Fr3OI [P63/mmc] was studied in PET-MAD-S 1.6 (machine-learned potential), where its volume equals 44.3 Å³/atom.

Within hybrid DFT (HSE06), the (11-20) surface of NaGeBiTe3 [P3m1] (10.8 Å film) is found to have a calculated band gap of 1.21 eV.

The (10-10) surface of Sc3Pt4In [R-3m] (5.3 Å film) was studied in PET-OMat-S (machine-learned potential), where its surface energy equals 1.14 J/m2.

L12 CrCo3 [Pm-3m] was studied in r2SCAN+rVV10 (remark: doubtful: the cells may be in different spin or electronic states, so their differences needn't come from the stated change), where its spin polarisation near the Fermi level equals -13.80 % and its largest spin moment on one atom equals 1.369 μB.

A germanium dopant on an antimony site in ZnK2Cs2Sb2 [R-3m] (1 in 8) was studied in PBEsol+U, where its net spin moment of the cell equals 1 μB and its largest spin moment on one atom equals 0.229 μB.

A calcium dopant on a lanthanum site in La2MgSi2 [P4/mbm] (1 in 12) was studied in BEEF-vdW, where its density of states within about 0.4 eV of the Fermi level equals 0.456 states/eV per atom.

Rh2BiPS2 [P21] was studied in MACE-MPA-0+D3(BJ) (machine-learned potential), where its bulk modulus equals 148 GPa.

Within hybrid DFT (HSE06), the (11-20) surface of ScLaSe2 [R-3m] (15.9 Å film) is found to have a density of states within about 0.2 eV of the Fermi level of 0.523 states/eV per atom.

Within r2SCAN+rVV10, the (11-20) surface of Al6Cu2AgNi [P3m1] (6.2 Å film) is found to have a work function of 4.68 eV.

Within PBEsol+DMFT, a strontium dopant on a lanthanum site (20-fold site) in Co4LaB [P6/mmm] (1 in 6) is found to have a largest lasting moment of a d shell in the paramagnet of 1.301 μB and a largest instantaneous moment of a d shell of 1.749 μB.

Within MGGAC, Ga3AlIn6P4As6 [Pm] is found to have a calculated band gap of 1.26 eV.

Within HISS, the (001) surface of SrGeF6 [Fm-3m] (12.6 Å film) is found to have an electron affinity of 2.03 eV.